Simulation summary

Task: estimate the PBE result for a thin (010)-oriented layer of CoFeNi (about 9 Å thick (on the ordered crystal's own axes)).
Answer: DOS within ~0.2 eV of EF 1.173 states/eV per atom, spin polarisation near the Fermi level -70.76 % and highest spin moment of any atom 2.837 Bohr magnetons

Q: What does PBE give for germanium dioxide(001) surface [I4₁/amd, #141] (11.4 Å film)?
A: The E_surf is 1.76 J/m².